Computed values

alpha-quartz silica in P3_221, aluminum-fluorine pair (Al_Si–F_i), N↑ − N↓ equivalent to 0 μB at q = 0 and 1 μB at q = -1 | HISS (remark: the same atoms are lower as another defect; a lower electronic state was found; one vibration describes it poorly; such values missed their lab check) | HR factor, q = 0, starting at the q = -1 geometry: 62 | ħΩ (charge 0, 0/-1 configuration coordinate): 57 meV | HR factor, q = -1, starting at the q = 0 geometry: 110 | ħΩ (charge -1, 0/-1 configuration coordinate): 48 meV